Calculated properties

Compound  Space group  System  Theory  Calculated smallest direct gap [eV]  experimental value
2H-SnS2  P-3m1  sheet, 4 layers  HSE06@PBE  2.483  bulk SnS2 (CdI2 type, P-3m1): smallest direct gap 2.88 eV (single crystal, forbidden direct transitions, optical absorption)
Al2O3  P3121  (0001) face, 5.5 Å thick layer  HSE06@PBE  5.339  bulk Al2O3 (sapphire, R-3c): band gap 9.0 eV (300 K)